DFT results

transition-state theory on HSE06-D3(BJ)//r2SCAN+rVV10 predicts that the reaction O-H* + Ru(tmm)(CO)3 → O-Ru(CO)3(tmm·H)* (Ru(tmm)(CO)3 = tricarbonyl(trimethylenemethane)ruthenium) at a full inhibitor layer of octylphosphonic acid (bound by OctPO3H2 + OH* → PC8H18O3* + H2O; 0.7 per nm²) on methylated a-SiO2 (SiOCH model) with 2.8 Si-CH3 and 1.4 OH per nm² (1.45 nm² slab cell, gas phase at 10 Pa) (remark: not checked against measurements; one patch of a glass that a learned potential made; the slab may have a lower form; with estimated vibrations) has a log10 of the rate constant of the reaction from the adsorbed state in s⁻¹ (250 °C) of -12.8.

transition-state theory on rev-vdW-DF2//r2SCAN+rVV10 gives the reaction [CH3S]* + Hf(NMe2)4 → NMe2* + [CH3S]Hf(NMe2)3 (Hf(NMe2)4 = tetrakis(dimethylamido)hafnium) at a full inhibitor layer of methanethiol (bound by MeSH → CH3S* + ½ H2; 8.1 per nm²), less one molecule per cell, on bare W(110) (1.48 nm² cell, gas at 10 Pa) (remark: not checked against measurements; an inhibitor lifts off the surface, over an unknown barrier; from a constrained structure, not a true saddle; the reference layer relaxed to a lower form; with estimated vibrations) a log10 of the rate constant of the reaction from the adsorbed state in s⁻¹ (250 °C) of -23.5.

transition-state theory on rev-vdW-DF2//r2SCAN+rVV10 gives the reaction [C2H5O]* + Ru(tmm)(CO)3 → [C2H5O]Ru(tmm)(CO)2* + CO (Ru(tmm)(CO)3 = tricarbonyl(trimethylenemethane)ruthenium) at a full inhibitor layer of ethanol (bound by EtOH + OH* → C2H5O* + H2O; 5.9 per nm²), less one molecule per cell, on amorphous HfO2 surface with an OH density of 6.7 nm⁻² (1.19 nm² slab cell, gas phase at 10 Pa) (remark: not checked against measurements; a higher saddle may lie on the way; from a constrained structure, not a true saddle; one patch of a glass that a learned potential made; the constraint may raise the top; with estimated vibrations) a log10 of the rate constant of the reaction from the adsorbed state in s⁻¹ (250 °C) of -19.6.

transition-state theory on rev-vdW-DF2//r2SCAN+rVV10 gives the reaction Ru(dmbd)(CO)2* + H2 → Ru(dmbd)(CO)(H2)* + CO (with the co-reactant's H-H bond parted) on amorphous Al2O3 with 7.2 OH per nm², carrying the product of Ru(dmbd)(CO)3 → Ru(dmbd)(CO)2* + CO (1.11 nm² cell, gas at 10 Pa) (remark: not checked against measurements; one patch of a glass that a learned potential made; the slab has a lower form; with estimated vibrations) a log10 of the rate constant of the reaction from the adsorbed state in s⁻¹ (250 °C) of -7.1.

transition-state theory on rev-vdW-DF2//r2SCAN+rVV10 gives the reaction N-H* + Mo(NMe2)4 → N-Mo(NMe2)3* + HNMe2 (Mo(NMe2)4 = tetrakis(dimethylamido)molybdenum) on OH/NH-covered β-Si3N4(0001), with 6.0 OH nm⁻² and 6.0 NH nm⁻² (1.50 nm² slab cell, gas phase at 10 Pa) (remark: this method missed its lab check on sticking probabilities; a higher saddle may lie on the way; an unconfirmed saddle; its electronic state is in doubt; the slab has a lower form; with estimated vibrations) a log10 of the rate constant of the reaction from the adsorbed state in s⁻¹ (250 °C) of -2.8.

transition-state theory on rev-vdW-DF2//r2SCAN+rVV10 predicts that the reaction Ru(tmm)(CO)3 → Ru(tmm)(CO)2* + CO* (Ru(tmm)(CO)3 = tricarbonyl(trimethylenemethane)ruthenium) at a full inhibitor layer of benzaldehyde (bound by benzaldehyde → C7H5O* + ½ H2; 2.5 per nm²), less one molecule per cell, on bare Ru(0001) slab (1.57 nm² slab cell, gas phase at 10 Pa) (remark: not checked against measurements; from a constrained structure, not a true saddle; the inhibitors move aside, over an unknown barrier; the rate leaves out the wait in a deeper state, so may be far too fast; the top may be a constrained point on the way into the layer; with estimated vibrations) has a log10 of the rate constant of the reaction from the adsorbed state in s⁻¹ (250 °C) of 6.7.

transition-state theory on rev-vdW-DF2//r2SCAN+rVV10 predicts that the reaction [C2H3O2]* + Ru(EtCp)(dmpd) → dmpd* + [C2H3O2]Ru(EtCp)* (Ru(EtCp)(dmpd) = (2,4-dimethylpentadienyl)(ethylcyclopentadienyl)ruthenium) at a full inhibitor layer of acetic acid (bound by AcOH → C2H3O2* + ½ H2; 5.6 per nm²), less one molecule per cell, on clean TiN(100) surface (1.78 nm² slab cell, gas phase at 10 Pa) (remark: not checked against measurements; from a constrained structure, not a true saddle; with estimated vibrations) has a log10 of the rate constant of the reaction from the adsorbed state in s⁻¹ (250 °C) of -30.1.